Simulation summary

DFT (PBE) gives Pb2SeTe [R-3m, No. 166] ((0001) biaxial strain, ε = -1%) a minimum optical phonon frequency ω_min at the Γ point (imaginary modes negative) of 20.31 cm-1.

DFT (PBE) predicts that CoNi4Cu5 [P-6m2] (remark: doubtful) has a density of states within about 0.2 eV of the Fermi energy of 1.143 states/eV per atom.

DFT (PBEsol) predicts that BaPbZr2O6 [Amm2, No. 38] ((100) biaxial strain, ε = -1%) has a strain energy per atom of 3.177 meV/atom and a half-trace of the in-plane stress tensor (compression negative) of -3.283 GPa.

PBE+D3 gives KAg2BN2 [I4/mmm, No. 139] (remark: doubtful: it includes the strain energy of another functional's geometry) a formation energy of 0.06 eV atom⁻¹.

PW91 gives ZrMnAuIn [P4mm] a magnetic moment of 0.74 μB/atom.

DFT (PBE) gives TiWN [P31m, No. 157] a density of states within about 0.2 eV of the Fermi energy of 0.423 states/eV per atom, a G_Hill of 152.3 GPa, a Hill Young's modulus E_H of 385.0 GPa, a C11 of 483.4 GPa, a C12 of 154.8 GPa and a C13 of 180.0 GPa.

SevenNet-l3i5+D3(BJ) (machine-learned potential) predicts that Pb2TiHfO6 [P4/mmm, No. 123] has a cell volume per atom of 13.3 A^3/atom.

rev-vdW-DF2 gives CuSnO2 [P4mm] (+1.5% biaxial strain in the (001) plane) an ε_zz (z normal to the (001) plane) of -3.007 %.

DFT (PBEsol) gives InGaSeTe [R3m, No. 160] a hole eff. mass (directional harmonic avg.) of 0.110 m0.

WC predicts that hcp Au has a density of states within about 0.2 eV of the Fermi energy of 0.308 states/eV per atom and a Fermi velocity averaged over the Fermi surface of 12.80 10⁵ m/s.

PBE+U predicts that FeZn4O5 [P1, No. 1] has a magnetic moment of 0.40 μB/atom.

DFT (r2SCAN) gives B2NAs [C2/m] (-3% biaxial strain in the (001) plane, other dimensions held) a density of states within about 0.2 eV of the Fermi energy of 0.105 states/eV per atom.

DFT (PBE) predicts that wurtzite AlN [P6_3mc, No. 186] (+1.6% axial strain in the [0001] direction) has a hole eff. mass (directional harmonic avg.) of 0.734 m0, a strain energy per atom of 2.498 meV/atom and an applied uniaxial stress (σ > 0 for tension) of 5.135 GPa.

DFT (PBEsol) gives IrPt [R-3m, No. 166] a density of states within about 0.2 eV of the Fermi energy of 1.316 states/eV per atom and a Fermi velocity averaged over the Fermi surface of 4.888 10⁵ m/s.

DFT (PBE) gives Mg2ZnSTe2 [P3m1, No. 156] a cell volume per atom of 29.2 A^3/atom.

DFT (PBEsol) predicts that Co3NiSi4 [R3] (-2% biaxial strain in the (0001) plane) has a cell volume per atom of 10.4 A^3/atom.